At the derived from the RPA on a second structure type (on r²SCAN's orbitals) level, MgPtSn in F4̄3m, No. 216 shows an absolute energy difference with respect to the PbFCl-type polymorph in the random-phase approximation of 134 meV atom⁻¹.